DFT results

SiH<sub>3</sub>Cl* → SiH<sub>3</sub>* + Cl* on the Si-terminated tetragonal WSi<sub>2</sub>(112) surface with 9.6 CO/nm² preadsorbed (A = 1.24 nm²) was studied in RPBE//rev-vdW-DF2 (remark: the layer has a lower arrangement that the search missed; the surface itself rearranges; counts from the reactant's rearranged layer; the top may be too high, as its layer is in a higher form than the reactant's; the search may have missed a lower arrangement of the layer; may include a further rebuilding of the surface; the layer is metastable; it binds differently on the clean surface), where its transition-state energy relative to that on the clean surface, both referenced to the gas phase equals 1.99 eV. S on Te's site at the Te core of the 30° Shockley partial in ZnTe (space group F-43m) (Burgers vector 1/6⟨112⟩, line along ⟨110⟩, glide plane (111), lowest core structure found, one defect per 17.3 Å of line) was studied in r2SCAN (remark: this method missed its lab check in Si), where its defect–dislocation interaction energy, attraction counted as positive, Fermi energy 0.44 eV above the valence band edge equals 0.39 eV and its defect–dislocation interaction energy, attraction counted as positive, Fermi energy 1.64 eV above the valence band edge equals 0.30 eV. Within r²SCAN+rVV10, the ligand transfer F* + TiCl4 → Cl* + TiFCl3, which hands Cl to a top Sn atom (originally bonded to 6 F; already with 1 Cl in place of as many F) on (001) SnF<sub>4</sub> (cell area 1.65 nm²) (remark: the product has a lower form) is found to have a ΔZPE of reaction (separated reactants → separated products) of 0.01 eV. Within HSE06 on r²SCAN+rVV10 geometries, layered hexagonal Zn<sub>0.67</sub>Mg<sub>0.33</sub>O with La donors on 12.5% of the cation sublattice and compensating metal-site vacancies on 6.25% of it, flat layers imposed (σ = 0, single SQS configuration, Zn<sub>23</sub>Mg<sub>16</sub>La<sub>6</sub>O<sub>48</sub>) (remark: this method missed its lab check) is found to have a calculated bandgap (counting any defect levels) of 3.19 eV. W solute at the Rh(111)∥bcc-Ta(110) CSL interface (solute substituted into the most open Rh site, one per 0.75 nm², 6:5 surface cells matched, rotation angle 19.5°, Ta strains -0.4% and -2.4%) was studied in r2SCAN (remark: not checked against measurements; an idealized interface, with no sites tried inside the Ta), where its dopant or impurity segregation energy, bulk Rh substitutional site as zero (negative if trapped) equals 1.05 eV. An O atom (bonded to 3 In and 1 Zn; 3.91 Å from the defect) at an O vacancy with one H 3.5 Å away (charge -1; as H on metal; the missing O was bonded to 2 In and 1 Ga; the metals nearest to the vacant site are In at 1.7 Å, In at 1.8 Å, In at 2.1 Å, In at 3.0 Å and In at 3.6 Å) in amorphous In-Ga-Zn oxide (In:Ga:Zn = 4:1:1) was studied in HSE06 on r²SCAN geometries (remark: such values missed their lab check; a learned potential made the glass; it may ionize in a larger cell; metals trap two of the electrons, and in HSE06 such forms are almost never as stable as charge +1), where its electric quadrupole coupling constant C_Q of the O-17 nucleus equals 2.67 MHz. Within PW6B95-D3(BJ)//ωB97X-D3(BJ), the product complex of the gas-phase protolysis Al(CH3CH(CH3)O)(CH3)2 + CH3OH → Al(CH3O)(CH3)2 + CH3CH(CH3)OH (singlet state) (remark: not checked against measurements) is found to have a 298 K enthalpy referenced to the isolated reactants of -86.2 kJ mol⁻¹. A C atom (bonded to O and 2 C, and to O of the surface) of intact adsorbed acetylacetone (enol) on (0001)-oriented wurtzite-phase ZnO, surface-hydroxylated to 5.6 bridging OH groups/nm² (adsorbed at a surface density of 0.92 × 10¹⁴ per cm²) was studied in r²SCAN ΔSCF on r²SCAN+rVV10 geometries (remark: not checked against measurements; the slab has an unscreened polarization field; at best metastable, as a reacted form is lower; a bond of the surface opens), where its C 1s binding energy shift vs. gas-phase acetylacetone (reference C bonded to O and 2 C, bond lengths to non-H atoms 1.31, 1.38 and 1.49 Å) equals -1.84 eV, its initial-state part of the C 1s shift (relative to C bonded to O and 2 C in gaseous Hacac, 1.31, 1.38 and 1.49 Å from its heavy neighbours) equals -0.65 eV and its final-state (screening) part of the C 1s shift (relative to C bonded to O and 2 C in gaseous Hacac, 1.31, 1.38 and 1.49 Å from its heavy neighbours) equals -1.19 eV. An O atom (neighbours Ga at 1.90 Å (which has 5 O), Ga at 1.92 Å (4 O), Zn at 2.08 Å (4 O), Zn at 2.31 Å (4 O)) in amorphous mixed oxide of indium, gallium and zinc in the atomic proportions 1:2:1 (1 eV broadening applied, energies calibrated with the experimental ZnO peak, for defect-free quenched realization 8 after reorganising to a lower-energy structure) was studied in r²SCAN with a full core hole (remark: such values missed their lab check; a learned potential made the glass), where its O K-edge absorption onset at a cross section of 0.25 Mb equals 532.65 eV, its normalized first moment of the O K-edge XAS spectrum over 528–548 eV equals 538.26 eV, its O K-edge XAS peak position (1st of 2 peaks) equals 534.6 eV and its E<sub>peak</sub> (O K-edge XAS, 2nd of 2 peaks) equals 537.8 eV. Within PW6B95-D3(BJ)//ωB97X-D3(BJ), the protonolysis reaction TaF<sub>5</sub>(g) + CH<sub>3</sub>SH(g) → Ta(CH<sub>3</sub>S)F<sub>4</sub>(g) + HF(g) (remark: the same calculation in ωB97M-V missed its lab check on transition metals' reaction enthalpies) is found to have a ΔH<sub>rxn</sub> at 298 K of 58.4 kJ mol⁻¹. Within HSE06, calcium substituting for aluminum paired with calcium substituting for aluminum in sapphire (Al<sub>2</sub>O<sub>3</sub>) (charge -1, spin 1/2, about C1 symmetry, nucleus: Al with 6 O at 1.84 to 1.99 Å, 1.85 Å from the atom with the most spin) (remark: the isotropic part lacks core polarization) is found to have an aluminum-27 A-tensor principal value closest to zero of -10.1 MHz, an intermediate-magnitude principal value of the ²⁷Al hyperfine tensor of -13.0 MHz and a ²⁷Al principal hyperfine constant A<sub>ii</sub> (largest in magnitude) of -13.3 MHz. Within LAK on r²SCAN geometries, an O atom (bonded to 1 In, 1 Ga and 1 Zn; 2.90 Å from the defect) at interstitial H (charge +1; as a hydroxyl; nearest metals Ga at 2.5 Å, Zn at 2.6 Å, Zn at 2.8 Å, In at 2.9 Å and In at 2.9 Å) in amorphous mixed oxide of indium, gallium and zinc in the atomic proportions 2:3:1 (remark: such values missed their lab check; a learned potential made the glass) is found to have an electric quadrupole coupling constant C_Q of the O-17 nucleus of 3.77 MHz. The ligand transfer Cl* + Ga(CH3)3 → CH3* + GaCl(CH3)2, which hands CH3 to a top Ni atom (originally bonded to 5 Cl) on (10-14) NiCl<sub>2</sub> (cell area 1.44 nm²) was studied in rev-vdW-DF2//r²SCAN+rVV10 (remark: r2SCAN+rVV10 missed its lab check on barriers; a higher saddle may lie on the way; a lower path may exist; its electronic state is in doubt; the product has a lower form; the saddle may be that of another motion), where its overall energy barrier, desorption included (largest energy rise from any state to any later state) equals 1.01 eV. Within harmonic transition-state theory on optB88-vdW//rev-vdW-DF2, the reaction cyclo[CCH2CHCHCHCH2CH2CH]* → cyclo[CCHCH2CH2CHCHCHCH]* + H* on Al/Cu-terminated θ-CuAl2(101) (remark: the same calculation in rev-vdW-DF2 missed its lab check on barriers) is found to have a log10 of the forward rate constant in s⁻¹ at 200 °C of 2.2, a log10 of the forward rate constant in s⁻¹ at 300 °C of 4.1, a log10 of the forward rate constant in s⁻¹ at 400 °C of 5.4 and a log10 of the reverse rate constant in s⁻¹ at 300 °C, per site at unit coverages of 4.9. Within rev-vdW-DF2, Ni(C<sub>2</sub>H<sub>4</sub>)Cl surface species on a NiAl(100) slab with aluminum termination (remark: this method missed its lab check) is found to have a formation energy relative to Ni(s), CH<sub>4</sub>(g), HCl(g) and H<sub>2</sub>(g) of -1.43 eV. One impact of a neutral 35 eV Ar atom on bare MgO(100) (incident along the normal, aimed at a point 0.1 Å from the middle of the widest gap between the top atoms, on a line that passes 1.40 Å from O at the top and 1.45 Å from Mg at the top, slab at 0 K, at the moment of the greatest force on the projectile) was studied in r²SCAN molecular dynamics (remark: the total energy wasn't well conserved; one trajectory, not a mean), where its projectile KE equals 16.37 eV. rs-MgO (16-f.u. supercell, 8 Mg replaced with Be) (lowest-energy configuration found, zero stress) was studied in LDA (remark: not checked against measurements; the rock-salt cell is probably only metastable; the rock-salt cell is far from its ideal form), where its E − [0.5 E(rs-MgO) + 0.5 E(wz-BeO)] equals 309.2 meV per formula unit. Within r²SCAN+rVV10//rev-vdW-DF2, the reaction Al(C2H5)3* → Al(C2H5)2* + C2H5* on Al-terminated Al3Ta(110) precovered with 5.7 Br per nm² (1.4 nm² cell) (remark: the same calculation in rev-vdW-DF2 missed its lab check on clean surfaces' barriers; the barrier may be far too high, as the path may not begin at the reactant's lowest pose; the layer rearranges into a higher form than its reference, and a lower one may exist; any barrier to entering the layer is left out; only an estimate, as no saddle converged) is found to have an apparent activation energy relative to the gas-phase reactant of -0.77 eV. Within r²SCAN with semicore states, an O atom (bonded to 1 Ga and 2 Zn at 1.88 to 1.91 Å) in amorphous ternary oxide containing gallium and zinc in a mole ratio of 1 to 2 (defect-free, melt-quenched sample 5) (remark: such values missed their lab check; a learned potential made the glass) is found to have an electric quadrupole coupling constant C_Q of the O-17 nucleus of 4.94 MHz. the reaction HCOOH* + Cl* → HCOO* + HCl* on Rh(100) was studied in rev-vdW-DF2 (remark: this method missed its lab check; freeing the products takes more than this barrier; probably too high; no saddle, and the path may rise further; a reactant or product has no intact minimum), where its barrier along the proposed path, relative to the separately adsorbed reactants equals 1.03 eV. Os on Al's site in wurtzite AlN (space group P63mc) (charge 0, spin 1/2, about Cs symmetry, nucleus: Al with 4 N at 1.89 to 1.92 Å, 3.3 Å from the atom with the most spin, mean of 2 alike) was studied in DD-PBE0 on HSE06 geometries, where its ²⁷Al C<sub>Q</sub> equals 3.35 MHz and its Voronoi spin population of the atom equals 0.002 electrons. the aqueous oxidation of the Si-Si bond of SiH(OH)-Si on an edge of a ten-atom cage cut from silicon and capped with H, as on a (100) face (a cluster model of silicon) by peracetic acid with HF (3 further explicit waters, etchant at 1 mol/L, its parts already together, multistep oxidation) was studied in ωB97M-V/SMD//B3LYP-D4 (remark: this method missed its lab check), where its relative electronic energy of the pre-reactive complex (separated reactants set to zero) equals -42.4 kJ mol⁻¹, its relative electronic energy of TS1 (Si–O formation and H transfer, separated reactants set to zero) equals 12.5 kJ mol⁻¹, its ΔE<sub>el</sub>(separated reactants → intermediate adduct) equals 0.1 kJ mol⁻¹, its electronic energy of the second transition state relative to the separated reactants (Si-O forms, Si-Si breaks and O-O breaks) equals 15.2 kJ/mol and its E<sub>elec</sub>(PC) rel. to isolated reactants equals -557.2 kJ mol⁻¹. Within r²SCAN+rVV10 on rev-vdW-DF2 geometries, an ordered monolayer of the sulfonic acid C8H18O3S (R-SO3H → RSO3* + ½ H2, R = octyl) on unmodified iridium (111) (areal density 4.49 nm⁻², 2-molecule supercell) (remark: this kind of calculation missed its lab check; such changes were mostly too negative) is found to have a work function shift ΔΦ on coating of -1.94 eV. calcium-doped Hf<sub>0.25</sub>Zr<sub>0.75</sub>O<sub>2</sub> in the polar Pca2_1 phase, Ca on 3.12% of cation sites with compensating V_O on 1.56% of O sites (zero external stress, single Zr<sub>24</sub>Hf<sub>7</sub>CaO<sub>63</sub> SQS cell, concerted ferroelectric switching by O migration across the cation layers via Pbcm) was studied in PBEsol (remark: the same calculation in r2SCAN+rVV10 missed its lab check; real films switch at far lower fields), where its intrinsic coercive field from the maximum slope of the switching path, forward equals 15.8 MV/cm and its intrinsic coercive field from the maximum slope of the switching path, backward equals 15.9 MV/cm. An interstitial palladium atom in NbN (space group P-6m2) was studied in RPBE on r²SCAN geometries (remark: not checked against measurements), where its solution energy of Pd relative to bulk Pd equals 10.69 eV. Cr on Si's site in 3C-SiC (space group F-43m) (3C polytype, charge +1, spin 1/2, about D2d symmetry, nucleus: C with 4 Si at 1.88 to 1.90 Å, 4.74 Å from the atom with the most spin, mean of 4 alike) was studied in HSE06, where its A<sub>iso</sub>(¹³C) equals -1.22 MHz, its ¹³C anisotropic hyperfine parameter b (A∥ = a + 2b) equals -0.48 MHz, its Voronoi spin population of the atom equals -0.006 electrons and its net p-electron spin within the atom's projector augmented-wave sphere equals -0.004 electrons. The etch step CF3I(g) → CF3 (on 1 In) + I (on 1 As) (CF3I breaking its C-I bond) on (110)-oriented InAs with a clean surface (cell area 1.57 nm²) was studied in HSE06-D3(BJ)//r²SCAN+rVV10 (remark: not checked against measurements), where its pre-reaction adsorption energy, negative for a bound state equals -0.71 eV and its energy change from the separated reactants to the product equals -0.78 eV. Al(C<sub>2</sub>H<sub>5</sub>)Cl<sub>2</sub> surface species on a Ni<sub>2</sub>Al<sub>3</sub>(10-11) slab with aluminum termination was studied in detailed balance with unit sticking on r²SCAN+rVV10//rev-vdW-DF2 (remark: the same calculation in rev-vdW-DF2 missed its lab check on binding energies), where its log₁₀ of the desorption rate coefficient in s⁻¹ at 200 °C equals -8.5, its log₁₀ of the desorption rate coefficient in s⁻¹ at 300 °C equals -4.0 and its log₁₀ of the desorption rate coefficient in s⁻¹ at 400 °C equals -0.9. Within RPBE//rev-vdW-DF2, CH<sub>3</sub>CHOH on Ru(0001) precovered with C6H10 (2,3-dimethylbutadiene) at 1.3 per nm² (1.59 nm² cell, dmbd: 2,3-dimethylbutadiene) (remark: the same calculation in rev-vdW-DF2 missed its lab check on clean surfaces; the clean surface's cell may differ in width) is found to have a ΔΔE_ads vs. clean surface (positive = weaker binding) of 0.32 eV. Within RPBE//r²SCAN+rVV10, the reaction O-H* + TiCl4 → O-TiCl3* + HCl (first ligand exchange) on GaAs(110), with one OH on each top Ga and one H on each top As (1.35 nm² cell) (remark: r2SCAN+rVV10 missed its lab check on barriers; a lower path may exist) is found to have an energy barrier measured from the adsorbed state of 0.52 eV, a transition state energy with respect to the isolated reactants of 0.64 eV, a reverse barrier from the adsorbed products of 0.72 eV and an overall activation energy, largest rise from any state to a later one, with desorption included of 0.64 eV. Within r2SCAN, wurtzite-structure AlN containing 16.7 at.% zinc and 16.7 at.% titanium relative to total cations ((0001) layer under equibiaxial strain of -2%, one Al<sub>32</sub>Zn<sub>8</sub>Ti<sub>8</sub>N<sub>48</sub> special quasi-random cell, domain-wall-free polarity inversion through the h-BN-like layered structure) (remark: not checked against measurements) is found to have a barrier height for polarization switching of 483.3 meV per formula unit, a reaction energy of polarization switching, E<sub>final</sub> − E<sub>initial</sub>, without dopant rearrangement of -2.0 meV per formula unit and a spontaneous polarization P<sub>s</sub> (half the switched charge along c) of 138.4 μC cm⁻². chlorine substituting for oxygen in amorphous gallium zinc oxide with Ga:Zn = 1:1 (on a threefold O site with Ga (1.85, 1.89 Å) and Zn (1.97 Å) neighbors in the defect-free host, Fermi energy at the conduction band edge, with respect to ½Cl<sub>2</sub> and ½O<sub>2</sub>) was studied in HISS (remark: a learned potential made the glass; not checked against measurements; one site in one model), where its E<sub>f</sub> (q = +1) equals 2.98 eV.